Calculations on SrLaPt2P2 (strontium lanthanum platinum phosphide) (space group P-3m1) with r²SCAN yield a D(E) averaged from about 0.2 eV below to about 0.2 eV above E_F of 0.197 states/eV per atom. Calculations on Rb2AgHoF6 (rubidium silver holmium fluoride) (space group I4/m) with GGA-PBEsol yield an E_form of -2.88 eV/atom. Calculations on Ca3Ag2AsP3 (space group Cm) with r²SCAN yield a density of 4.285 g/cm3, a mean NN distance of 2.600 Å, a cell length a of 15.16 Å, a cell length b of 4.058 Å, a c of 6.841 Å and a β (conventional cell) of 111.9 degrees. Calculations on Bi2SO6 (space group Cmce) with GGA-PBEsol (remark: doubtful) yield a m_e* of 0.89 m_e.